First-principles data

HSEsol predicts that orthorhombic BTe (Fmm2) has a computed band gap of 1.9 eV.